Calculated properties

LAK with a full core hole on r2SCAN geometries gives an O atom (neighbours Zn at 1.99 Å (which has 3 O), Ga at 1.99 Å (5 O), Ga at 2.05 Å (5 O), In at 2.20 Å (6 O); 2.74 Å from the defect) at an O vacancy (charge 0; the missing O was bonded to 1 Ga and 2 Zn; nearest metals Ga at 1.5 Å, Zn at 1.7 Å, Zn at 1.9 Å, Ga at 2.7 Å and Ga at 2.7 Å) in a-InGaZnO$_4$ (cooling rate 270 K/ps) (1 eV broadening, energy scale calibrated to ZnO's measured peak) (remark: not checked against measurements; a learned potential made the glass; includes a lasting rearrangement of the glass) a σ$_{peak}$ (O K-edge absorption, 1st of 4 peaks) of 1.48 Mb, an O K-edge XAS intensity at the top of peak 2 of 4 (as a cross section) of 0.65 Mb, an O K-edge XAS peak height (absolute cross section, 3rd of 4 peaks) of 0.47 Mb and a peak absorption cross section σ$_{peak}$ at the oxygen K edge (4th peak out of 4) of 0.31 Mb.
r2SCAN with half a core hole predicts that an O atom (neighbours Ga at 1.87 Å (which has 4 O), Zn at 1.99 Å (4 O), Zn at 2.12 Å (4 O), Zn at 2.16 Å (4 O)) in amorphous Ga-Zn oxide (Ga:Zn = 1:2) (defect-free, quenched sample 1, 1 eV broadening, energy scale calibrated to ZnO's measured peak) (remark: not checked against measurements; a learned potential made the glass) has a σ$_{peak}$ (O K-edge absorption, 1st of 2 peaks) of 1.48 Mb and an O K-edge XAS intensity at the top of peak 2 of 2 (as a cross section) of 0.58 Mb.
r2SCAN with a full core hole gives an O atom (neighbours Ga at 2.01 Å (which has 5 O), In at 2.12 Å (5 O), In at 2.12 Å (5 O), Zn at 2.15 Å (5 O)) in amorphous mixed oxide of indium, gallium and zinc in the atomic proportions 3:2:1 (defect-free, quenched sample 1, 1 eV broadening, energy scale calibrated to ZnO's measured peak) (remark: not checked against measurements; a learned potential made the glass) a σ$_{peak}$ (O K-edge absorption, 1st of 3 peaks) of 1.11 Mb, an O K-edge XAS intensity at the top of peak 2 of 3 (as a cross section) of 0.75 Mb and an O K-edge XAS peak height (absolute cross section, 3rd of 3 peaks) of 0.69 Mb.
r2SCAN with half a core hole gives an O atom (of a hydroxyl; neighbours Ga at 1.92 Å (which has 4 O), In at 2.13 Å (6 O); H at 0.976 Å; 0.98 Å from the defect) at interstitial H (charge +1; as a hydroxyl; nearest metals Ga at 2.5 Å, In at 2.6 Å, Ga at 2.7 Å, Ga at 2.8 Å and In at 3.2 Å) in a-InGaO (In:Ga = 1:2) (1 eV broadening, energy scale calibrated to ZnO's measured peak) (remark: not checked against measurements; a learned potential made the glass) a σ$_{peak}$ (O K-edge absorption, 1st of 3 peaks) of 0.50 Mb, an O K-edge XAS intensity at the top of peak 2 of 3 (as a cross section) of 1.64 Mb and an O K-edge XAS peak height (absolute cross section, 3rd of 3 peaks) of 0.62 Mb.
r2SCAN with a full core hole gives an O atom (neighbours Zn at 2.01 Å (which has 4 O), Zn at 2.02 Å (4 O), In at 2.07 Å (4 O), Zn at 2.13 Å (5 O); 2.55 Å from the defect) at an O vacancy (charge 0; the missing O was bonded to 3 In and 2 Zn; nearest metals In at 1.5 Å, Zn at 2.2 Å, Zn at 2.3 Å, In at 2.6 Å and In at 2.6 Å) in a-InZnO (In:Zn = 1:5) (1 eV broadening, energy scale calibrated to ZnO's measured peak) (remark: not checked against measurements; a learned potential made the glass) a σ$_{peak}$ (O K-edge absorption, 1st of 3 peaks) of 1.06 Mb, an O K-edge XAS intensity at the top of peak 2 of 3 (as a cross section) of 0.96 Mb and an O K-edge XAS peak height (absolute cross section, 3rd of 3 peaks) of 0.56 Mb.
r2SCAN with half a core hole predicts that an O atom (neighbours Zn at 2.04 Å (which has 4 O), In at 2.12 Å (5 O), In at 2.16 Å (6 O), In at 2.25 Å (6 O)) in a-InZnO (In:Zn = 1:2) (defect-free, quenched sample 1, 1 eV broadening, energy scale calibrated to ZnO's measured peak) (remark: not checked against measurements; a learned potential made the glass) has a σ$_{peak}$ (O K-edge absorption, 1st of 2 peaks) of 0.92 Mb and an O K-edge XAS intensity at the top of peak 2 of 2 (as a cross section) of 1.19 Mb.
r2SCAN with half a core hole predicts that an O atom (neighbours Ga at 1.84 Å (which has 4 O), Ga at 1.88 Å (4 O), In at 2.14 Å (6 O)) in amorphous mixed oxide of indium, gallium and zinc in the atomic proportions 2:2:1 (defect-free, quenched sample 8, 1 eV broadening, energy scale calibrated to ZnO's measured peak) (remark: not checked against measurements; a learned potential made the glass) has a σ$_{peak}$ (O K-edge absorption, 1st of 2 peaks) of 1.04 Mb and an O K-edge XAS intensity at the top of peak 2 of 2 (as a cross section) of 1.19 Mb.
r2SCAN with a full core hole predicts that an O atom (neighbours Ga at 1.83 Å (which has 4 O), Ga at 1.89 Å (4 O), Ga at 1.94 Å (5 O)) in a-Ga$_2$O$_3$ (defect-free, quenched sample 6, 1 eV broadening, energy scale calibrated to ZnO's measured peak) (remark: not checked against measurements; a learned potential made the glass) has a σ$_{peak}$ (O K-edge absorption, 1st of 2 peaks) of 1.27 Mb and an O K-edge XAS intensity at the top of peak 2 of 2 (as a cross section) of 1.05 Mb.
LAK with a full core hole on r2SCAN geometries predicts that an O atom (neighbours Ga at 1.99 Å (which has 5 O), In at 2.09 Å (4 O), In at 2.15 Å (5 O), In at 2.65 Å (6 O)) in a-InGaO (In:Ga = 2:1) (defect-free, quenched sample 4, rearranged to a lower form, 1 eV broadening, energy scale calibrated to ZnO's measured peak) (remark: not checked against measurements; a learned potential made the glass) has a σ$_{peak}$ (O K-edge absorption, 1st of 3 peaks) of 0.66 Mb, an O K-edge XAS intensity at the top of peak 2 of 3 (as a cross section) of 0.63 Mb and an O K-edge XAS peak height (absolute cross section, 3rd of 3 peaks) of 0.79 Mb.
LAK with a full core hole on r2SCAN geometries predicts that an O atom (neighbours Zn at 1.90 Å (which has 4 O), Zn at 1.91 Å (4 O), Zn at 1.96 Å (4 O), In at 2.17 Å (6 O)) in a-InZnO (In:Zn = 1:3) (defect-free, quenched sample 5, 1 eV broadening, energy scale calibrated to ZnO's measured peak) (remark: not checked against measurements; a learned potential made the glass) has a σ$_{peak}$ (O K-edge absorption, 1st of 2 peaks) of 1.19 Mb and an O K-edge XAS intensity at the top of peak 2 of 2 (as a cross section) of 0.86 Mb.
LAK with a full core hole on r2SCAN geometries gives an O atom (of a hydroxyl; neighbours Ga at 1.84 Å (which has 4 O), Zn at 1.89 Å (4 O); H at 0.987 Å; 0.99 Å from the defect) at interstitial H (charge +1; as a hydroxyl; nearest metals Zn at 2.4 Å, Ga at 2.5 Å, Ga at 2.8 Å, Ga at 2.8 Å and Ga at 2.9 Å) in a-GaZnO (Ga:Zn = 2:1) (1 eV broadening, energy scale calibrated to ZnO's measured peak) (remark: not checked against measurements; a learned potential made the glass; includes a lasting rearrangement of the glass) a σ$_{peak}$ (O K-edge absorption, 1st of 2 peaks) of 1.21 Mb and an O K-edge XAS intensity at the top of peak 2 of 2 (as a cross section) of 1.33 Mb.
LAK with a full core hole on r2SCAN geometries predicts that an O atom (neighbours Ga at 1.86 Å (which has 4 O), Zn at 1.96 Å (4 O), Zn at 2.05 Å (4 O), In at 2.26 Å (6 O)) in amorphous mixed oxide of indium, gallium and zinc in the atomic proportions 2:1:3 (defect-free, quenched sample 3, 1 eV broadening, energy scale calibrated to ZnO's measured peak) (remark: not checked against measurements; a learned potential made the glass) has a σ$_{peak}$ (O K-edge absorption, 1st of 3 peaks) of 1.06 Mb, an O K-edge XAS intensity at the top of peak 2 of 3 (as a cross section) of 0.88 Mb and an O K-edge XAS peak height (absolute cross section, 3rd of 3 peaks) of 0.57 Mb.